Calculated properties

| Formula | Symmetry | Case | Theory | Remark | Result |
|---|---|---|---|---|---|
| Ga₄AlPAs₄ | No. 119 | (100)-oriented surface, t_film = 8.0 Å | PBE+D3 | - | CBM depth below vacuum 3.8 eV |
| Ni5Ag2 | C2/m | - | PET-OMat-S (machine-learned potential) | without LO-TO splitting | highest-frequency Γ mode without LO–TO splitting 259 1/cm |
| NaMgBO₃ | No. 15 | - | HSEsol | - | calculated widest gap in the density of states around EF 5.536 eV; calculated occupied-unoccupied gap 5.536 eV |
| C49 ZrSi₂ | - | biaxially strained by +1.2% in the (001) plane | DFT (LDA) | - | electronic DOS in a window of about ±0.4 eV centered on the Fermi energy 0.256 states/eV per atom |
| Bi₂ScSbSe₂Te₄ | - | neutral Sb_Bi (6-fold site) in a sheet, cell size N_atoms = 20 | DFT-PBE | doubtful | VBM depth below vacuum 5.4 eV |
| CrMoCN | No. 156 | - | MACE-MPA-0 (machine-learned potential) | - | Hill-averaged shear modulus GH 146.2 GPa; Young's modulus (Voigt–Reuss–Hill average) 384.7 GPa; elastic constant C11 518.6 GPa; elastic constant C12 235.2 GPa; elastic constant C13 258.9 GPa; elastic constant C33 594.4 GPa |
| Mg₆S₃Te₂Se | No. 157 | (101̄0)-oriented surface, t_film = 19.2 Å | DFT-PBE | - | VBM depth below vacuum 5.9 eV |
| BiSbTe₃ | No. 160 | 2D sheet, thickness of 3 layers | DFT-HSE06 | - | calculated minimum direct band gap 0.565 eV |